First-principles data

[PET-MAD, by classical dynamics] YB2C2 (P4/mbm), temperature: 2400: mean linear thermal expansion coefficient from 300 to 2400 K by molecular dynamics with a universal interatomic potential = 7.7 10⁻⁶/K